First-principles data

When TaAs (I41md) is calculated with r2SCAN+rVV10, the formation energy is -0.66 eV atom⁻¹. We ran HSE06 on lead zirconate titanate 50/50 (I4mm, tetragonal) and found that its formation energy is -2.44 eV atom⁻¹. When CdF$_{6}$Sn$_{2}$ (P1, triclinic) is calculated with r2SCAN, the formation energy is -2.43 eV atom⁻¹. When C$_{3}$Ta$_{4}$ (Pm$\bar{3}$m, cubic) is calculated with r2SCAN, the formation energy is -0.54 eV atom⁻¹. We ran HSE06 on double perovskite Ba$_{2}$LuNbO$_{6}$ and found that its formation energy is -3.21 eV atom⁻¹. When CdHg$_{2}$I$_{2}$Te$_{2}$ (I2$_{1}$2$_{1}$2$_{1}$, orthorhombic) is calculated with r2SCAN+rVV10, the formation energy is -0.39 eV atom⁻¹. We ran r2SCAN on OTeZr (P4/nmm, tetragonal) and found that its formation energy is -2.37 eV atom⁻¹. When CoCu2Ga4 (P4/mmm) is calculated with LDA, the formation energy is -0.14 eV atom⁻¹. When AlB$_{4}$Mg (P6/mmm, hexagonal) is calculated with r2SCAN, the formation energy is -0.18 eV atom⁻¹. We ran r2SCAN on Ca$_{3}$ErGa$_{2}$ (Pmc2$_{1}$, orthorhombic) and found that its formation energy is -0.44 eV atom⁻¹. We ran r2SCAN+rVV10 on Ni$_{2}$Ta (I4/mmm, tetragonal) and found that its formation energy is -0.32 eV atom⁻¹. We ran r2SCAN on BiHo$_{2}$O$_{3}$Tb (C2/m, monoclinic) and found that its formation energy is -3.09 eV atom⁻¹. We ran r2SCAN on Mo$_{2}$Ta$_{2}$Ti$_{3}$Zn (P4/mmm, tetragonal) and found that its formation energy is -0.14 eV atom⁻¹. We ran r2SCAN+rVV10 on molybdic oxide (P2$_{1}$, monoclinic) and found that its formation energy is -2.08 eV atom⁻¹. As measured, MoO3 (phase not stated) has a formation enthalpy of -745.6 kJ/mol (298 K, nonstoichiometric compound). We ran r2SCAN+rVV10 on In$_{2}$NaSe$_{4}$Tl (I422, tetragonal) and found that its formation energy is -0.81 eV atom⁻¹. We ran r2SCAN+rVV10 on BKMgO$_{3}$ (C2/m, monoclinic) and found that its formation energy is -2.60 eV atom⁻¹.